crystal; space group; theory; remark; result
Cs3NaZn2H8; P-3m1; r2SCAN shifted to the HSE06 gap; -; "n_o(589 nm) 1.80; refractive index n in the crystallographic c direction at λ = 589 nm 1.79"
FeTa; Pm-3m; r2SCAN meta-GGA; -; "ω_p 5.47 eV; root-mean-square Fermi velocity 5.28 ×10⁵ m/s; ρλ 8.91 ×10⁻¹⁶ Ω m²; spin polarisation of the current 61 %"
AlCu4Ge3Sr2; P-4m2; r2SCAN meta-GGA; metallic, and in good metals electrons carry most of the heat; "Pugh's ductility index (B/G) 1.73; longitudinal sound velocity v_L 4.78 km/s; shear wave velocity 2.73 km/s; mean sound velocity v_m 3.03 km/s; Debye temperature 342 K; minimum lattice thermal conductivity 0.82 W/mK"
In2La8Y; Immm; r2SCAN meta-GGA; -; "nearest-neighbour spacing d(La–La) 3.08 angstrom; minimum lanthanum–indium bond distance d_min 3.37 angstrom; minimum lanthanum–yttrium bond distance d_min 3.57 angstrom"
Ti3Ta2MoB4; Amm2; r2SCAN meta-GGA; -; "L* (CIELAB colour) 78; redness (a*) -1; colour coordinate b* 4; C*_ab 4"
C18H28FeN14O2Se2; P-1; r2SCAN+rVV10; -; "second-order elastic constant C24 -1.4 GPa; second-order elastic constant C25 -1.5 GPa; second-order elastic constant C26 -1.0 GPa; second-order elastic constant C34 1.6 GPa; second-order elastic constant C35 -5.0 GPa; second-order elastic constant C36 6.5 GPa"
Ce8S17Ta; C2/m; r2SCAN meta-GGA; -; net spin moment μ_S from a spin-orbit calculation 2.90 μB per formula unit
Cl6CsNaRh; P312; r2SCAN+rVV10; -; volume per atom 32 Å³/atom
Ga3SrZn4; P4/mmm; r2SCAN meta-GGA; -; "mean atoms-in-molecules (AIM) charge on Sr 1.36 e; mean atoms-in-molecules (AIM) charge on Zn -0.01 e; mean atoms-in-molecules (AIM) charge on Ga -0.44 e"
I4MgSr; P2/m; r2SCAN+rVV10 shifted to the HSE06 gap; -; "direct absorption onset at α = 1 μm⁻¹ 4.22 eV; calculated absorption onset relative to the band gap 0.25 eV; direct absorption onset at α = 10 μm⁻¹ 5.02 eV; optical absorption coefficient for vertical transitions at a wavelength of 589 nm 0.00 per μm; ideal solar cell efficiency for a 0.5 μm thick absorber with direct absorption only 0.0 %"
Br2Mg3O6Te2; C2/m; HSE06 hybrid DFT; -; "calculated minimum direct band gap 4.52 eV; bandgap calculated with spin–orbit coupling (SOC) 4.43 eV; calculated E_g^dir (with SOC) 4.46 eV"
(H3O)NO3; Pna21; r2SCAN + spin-orbit coupling; -; "valence-band spin splitting 0.00 meV; spin-splitting energy ΔE (CB) 0.00 meV"
Al16Rh7Sc6; Fm-3m; r2SCAN meta-GGA; -; "bare conduction-electron plasma energy E_p 2.12 eV; lowest plasmon energy 17.53 eV; total solar absorptance of an opaque surface 46 %; luminous transmittance T_lum for a 10 nm thin film 32 %; mean ε2 over 800–2500 nm (interband only, no Drude term) 42"
AsS3Y; Ama2; r2SCAN+rVV10; -; formation enthalpy -1.2 eV/atom
CrFe5Pt6; Cmmm; r2SCAN meta-GGA; -; volume per atom 14 Å³/atom
rhombohedral GaMo4Se8; -; r2SCAN meta-GGA; -; "second-order elastic constant C11 155 GPa; second-order elastic constant C12 53.5 GPa; second-order elastic constant C13 43.0 GPa; second-order elastic constant C33 162 GPa; second-order elastic constant C44 43.7 GPa; second-order elastic constant C14 4.8 GPa"
S2Se2Tl3V; Fmm2; r2SCAN + spin-orbit coupling; -; "valence-band spin splitting 8 meV; valence-band linear Rashba/Dresselhaus spin-splitting coefficient 0.24 eV Å; spin-splitting energy ΔE (CB) 2 meV; spin-splitting parameter α of the conduction band 0.07 eV Å"
CdCl6FeRb2; C2/m; r2SCAN+U+rVV10; -; "electron occupation of the 4p subshell per rubidium atom 6.0; centroid of the occupied Rb 4p PDOS (E_VBM = 0) -9.52 eV; electron occupation of the 4d subshell per cadmium atom 10; centroid of the occupied Cd 4d PDOS (E_VBM = 0) -7.55 eV; electron occupation of the 3d subshell per iron atom 6.2; centroid of the occupied Fe 3d PDOS (E_VBM = 0) -3.46 eV"
H3IS; R3m; HSE06 hybrid DFT; -; calculated E_g 4.8 eV
AcGaWO6; P312; r2SCAN meta-GGA; -; "electron occupation of the 5f subshell per actinium atom 0.4; centroid of the occupied Ac 5f PDOS (E_VBM = 0) -2.04 eV; electron occupation of the 5d subshell per tungsten atom 3.0; centroid of the occupied W 5d PDOS (E_VBM = 0) -4.05 eV; electron occupation of the 2p subshell per oxygen atom 4.8; centroid of the occupied O 2p PDOS (E_VBM = 0) -2.07 eV"
LaMnSi2; Cmcm; r2SCAN meta-GGA; -; "shear elastic modulus 62.0 GPa; Young modulus 150 GPa; lateral contraction ratio ν 0.21; density 5.29 g/cm3; bulk modulus (K) 84.8 GPa; universal elastic anisotropy index 0.07"
B2CaNRh2; I4/mmm; r2SCAN meta-GGA; -; formation enthalpy -0.9 eV/atom
AlF6LiZn; P-31c; HSE06 hybrid DFT; -; "calculated minimum direct band gap 8.45 eV; bandgap calculated with spin–orbit coupling (SOC) 8.43 eV"
Al2Mg6Zn; P-62m; r2SCAN meta-GGA; -; "L* (CIELAB colour) 93; redness (a*) 0.00; colour coordinate b* -1; C*_ab 1"